Calculated properties

At the DFT (PBEsol) level, Ag3Pd3Sn2 in Pm, #6 shows a mean radius of the first coordination shell around the palladium site of 2.786 Å.
At the DFT (PBEsol) level, CaHfHg3Pd7 in Pm, #6 shows a mean radius of the first coordination shell around the palladium site of 2.816 Å.